DFT results

BaZrO3 (I4/mcm) (+6.75% shear strain between [100] and [001]) was studied in WC (remark: doubtful), where its hole effective mass (harmonic mean over directions) equals 2.014 mₑ.